First-principles data

alumina (Al2O3), lattice Al atom given an initial recoil energy, corundum phase, site bonded to 6 oxygen atoms, 190-atom box at 0 K, one simulation with 56.3 eV transferred to the atom, knock-on in the [1 -0.81 -0.19 -0.49] direction, 39° from head-on with a bonded neighbor, initial line of flight missing the aluminum atom 3.1 Å ahead by 0.7 Å / r2SCAN molecular dynamics / kinetic energy of the primary knock-on atom at 36.41 fs 0.65 eV / kinetic energy of the primary knock-on atom at 55.72 fs 0.72 eV / kinetic energy of the primary knock-on atom at 80.71 fs 0.57 eV / kinetic energy of the primary knock-on atom at 121.38 fs 1.33 eV / kinetic energy of the primary knock-on atom at 182.13 fs 0.51 eV / kinetic energy of the primary knock-on atom at 273.12 fs 0.14 eV